r²SCAN predicts that the (11-20) facet of Mn2O6Pb in P-31m, no. 162 (thickness t = 7.4 Å) (remark: not the ground state) has a γ_surf of 1.29 J/m2. HSE06 gives the (110) facet of AuCaPtSr in F-43m, no. 216 (thickness t = 10.2 Å) (remark: doubtful: it includes the strain energy of another functional's geometry) a γ_surf of 0.52 J/m2.